{"formula": "TiN", "sg": "Fm-3m", "case": "type A step edge (close-packed, square-microfaceted) on the nitrogen-terminated (111) face, unreconstructed, one layer high, from the vicinal (112) surface with terraces 6.9 Å wide, second lowest-energy edge termination in PBEsol at midway chemical potentials, whose least coordinated atom is Ti with 3 neighbours, with 1.3 fewer N atoms per period than the crystal and its terraces would have", "xc": "LDA on rescaled PBEsol geometries", "remark": "such dipoles came out smaller than the few measured ones", "step dipole per period along the edge (positive values lower the work function) [D]": 1.821}
{"formula": "Al3Sc", "case": "close-packed B-type step (triangular microfacet) on the (111) surface, L12 structure, unreconstructed, one layer high, from the vicinal (221) surface with terraces 8.3 Å wide, second lowest-energy edge termination in PBEsol at midway chemical potentials, whose least coordinated atom is Al with 7 neighbours, with 0.33 fewer Sc atoms per period than the crystal and its terraces would have", "xc": "DFT-PBEsol", "remark": "such dipoles came out smaller than the few measured ones", "step dipole per period along the edge (positive values lower the work function) [D]": 0.271}
{"formula": "MoSi2", "case": "surface step with line direction [1-10] on the (110) plane, C11b structure, unreconstructed, one layer high, from the vicinal (1 1 -1) surface with terraces 7.8 Å wide, third lowest-energy edge termination in PBEsol at midway chemical potentials, whose least coordinated atom is Mo with 5 neighbours, with 1 fewer Si atom per period than the crystal and its terraces would have", "xc": "RPBE on rescaled PBEsol geometries", "remark": "such dipoles came out smaller than the few measured ones", "step dipole per period along the edge (positive values lower the work function) [D]": 0.535}
{"formula": "Ru", "sg": "P6_3/mmc", "case": "surface step with line direction [-12-10] on the (10-10) plane, unreconstructed, terrace ending in a close pair of planes, one layer high, from the vicinal (20-21) surface with terraces 8.5 Å wide, lowest-energy edge termination in PBEsol, whose least coordinated atom is Ru with 8 neighbours", "xc": "LDA on rescaled PBEsol geometries", "remark": "such dipoles came out smaller than the few measured ones", "step dipole per period along the edge (positive values lower the work function) [D]": -0.041}